First-principles data

O diffusion via Ge(Si⁰ site)→Si²⁺→CH2(O site) in Si(001)/SiO2 interface model A (entry 10, d(Si–Si) = 2.37 Å, ∠Si–O–Si = 138°); HSE06 (VASP, on a learned potential's structure); total-energy change for the migration step: 1.15 eV; migration energy barrier: 4.35 eV
substitutional C on Ge site 3 (1 Ni and 3 Ge neighbors) in the film of the amorphous Ni0.50Ge0.50/Ge contact (sample 1); r²SCAN; V_doped − V_undoped: -19.0 Å3; E_res after dopant removal: -0.025 eV; absolute residual ΔV after dopant removal: 2.9 Å3
a (11-24) grain boundary in Ru with C in hole 2; r2SCAN (our DFT code, on a learned potential's structure, coarse mesh); segregation energy normalised per defect: -1.26 eV
chemisorbed oxygen on Rh(111) with -3.5% lattice strain; PET-MAD (a learned potential); E_ads(O) at 1/4 ML: -2.67 eV; E_ads(O) from 1/4 to 1/2 ML: -2.29 eV; differential O chemisorption energy (1/2 → 1 ML): -0.941 eV; perpendicular O vibrational frequency at 1/4 ML: 534 cm-1